According to r2SCAN+D4, Bi2 S1 Se2 [Pnma] has a formation energy from the elements of -0.4 eV/atom. According to r2SCAN+U+rVV10, dehydroxylated pyrophyllite (Al2Si4O11) [P-1] has a formation energy from the elements of -3.1 eV/atom. At the r2SCAN+rVV10 level, Sc1 Se3 Y1 [Fddd] shows a formation energy from the elements of -2.1 eV/atom. According to r2SCAN+rVV10, Bi31 Gd1 O16 Se32 [P4mm] has a formation energy from the elements of -0.8 eV/atom.